crystal; space group; case; functional; remark; result
orthorhombic Sr3GeO (010)/sillenite Bi12SiO20 (100) heterostructure; -; -; r2SCAN+rVV10 with HSE06 band edges; -; "Ev(Sr3GeO) - Ev(Bi12SiO20) 2.67 eV; Ec(Sr3GeO) - Ec(Bi12SiO20) -0.0458 eV"
monoclinic MoO2 (010) on hexagonal GaS (0001); -; -; r2SCAN+rVV10 with HSE06 band edges; this method failed a lab check: a barrier's change between two metals on one substrate; "electron injection barrier 2.12 eV; hole injection barrier 0.155 eV"
Mo0.5W0.5Se2/WS2 van der Waals heterostructure; -; -; r2SCAN+rVV10; -; "interlayer adhesion energy 17.6 meV Å⁻²; separation between the two sheets 3.48 angstrom; potential step due to the interface dipole -0.0197 eV"
hexagonal NbSe2 (0001)/tetragonal ZrO2 (001); -; -; r2SCAN+rVV10; -; "d_min (film–substrate) 3.09 angstrom; interface dipole potential step ΔV -0.0892 eV"
cubic HfC (100) on orthorhombic AlGaN2 (010) [wurtzite (10-10)]; -; -; r2SCAN+rVV10 with HSE06 band edges; this method failed a lab check: a barrier's change between two metals on one substrate; "electron injection barrier 2.25 eV; hole injection barrier 2.14 eV"
Ta7C3; C2/m; partner: Zn(0001); r²SCAN; -; "W_adh with Zn(0001) (DFT, r²SCAN) 2.97 J/m²; wetting ratio Wad/2γ with Zn(0001) (r²SCAN) 3.81"
TiN(001) on HfSiO4(100) (zircon structure); -; -; r2SCAN+rVV10 with HSE06 band edges; -; electron injection barrier 1.69 eV
Al0.625Ga0.375N/AlN on Al0.5625Ga0.4375N(10−10); -; -; HSE06 with spin–orbit coupling; -; "Ec(AlN) - Ec(Al0.625Ga0.375N) 0.533 eV; calculated band gap of Al0.625Ga0.375N 4.60 eV; calculated band gap of AlN 5.50 eV"
Im-3m Fe(110) on Fm-3m Na2Te(110); -; -; r2SCAN+rVV10; this method failed a lab check: work of separation; W_sep 1.17 J/m²
body-centered tetragonal In (001)/tetragonal SnO2 (110); -; -; r2SCAN+rVV10; this method failed a lab check: work of separation; W_sep 1.28 J/m²
InGaN (In content 12.5%)/InGaN (In content 37.5%) heterostructure on In0.375Ga0.625N(0001); -; -; HSE06 with spin–orbit coupling; this method failed a lab check: barrier for holes; Ev(In0.125Ga0.875N) - Ev(In0.375Ga0.625N) -0.103 eV
AlGaIr4Zn2; P4/mmm; -; r²SCAN; -; "mass density 15.28 g/cm³; energy above the convex hull of competing phases 5 meV per atom; E_coh 5.27 eV atom⁻¹; DOS(EF) 0.21 per eV per atom"
rhombohedral PdCoO2 (01-12) on trigonal CaMg2N2 (0001); -; -; r2SCAN+rVV10 with HSE06 band edges; this method failed a lab check: a barrier's change between two metals on one substrate; "electron injection barrier 2.65 eV; hole injection barrier 0.659 eV"
LaGaO3 (120) covered by Pt (111); -; -; r2SCAN+rVV10; -; separation between the metal and substrate slabs 1.90 angstrom
cubic In2O3 (110)/chalcopyrite CuBS2 (101); -; -; r2SCAN+rVV10; -; "W_sep 1.50 J/m²; d_min (film–substrate) 1.31 angstrom; interface dipole potential step ΔV -1.02 eV"
trigonal MgCl2 (0001)/SnSe (100) (Pnma) heterostructure; -; -; r2SCAN+rVV10 with HSE06 band edges; -; "Ev(MgCl2) - Ev(SnSe) -4.34 eV; Ec(MgCl2) - Ec(SnSe) 1.67 eV"